Computed values

Within GGA-PBEsol, interstitial Al (Al_{i}) diffusion in alpha-quartz silica (P3_221, trigonal) (path: the lowest for long-range travel along one line, charge +3) (remark: not checked against measurements) is found to have an activation barrier for hopping of 0.09 eV.